Ge diffusion along the Σ9 (221)[1-10] symmetric tilt grain boundary in fcc Cu
functional: RPBE
remark: the same calculation in r2SCAN missed its lab check
segregation energy from its most stable site in bulk Cu (negative if bound): -0.19 eV